We ran HSE03 on the (010) facet of Ga3AsN2 (Cmc2_1, orthorhombic) (8.9 Å thick film) and found that its electron affinity is 3.68 eV.
We ran PET-MAD-S 1.6 (machine-learned potential) on Pb-site Al in CdPbSTe (R3m, rhombohedral) (1 out of 7) and found that its substitution energy is -0.17 eV.